PrMn3C2 [P6/mmm], on the lattice of PrRu3C2 | PBE | electron spin polarization in an energy window around E_F: 17.20 % | largest on-site spin moment: 1.730 μB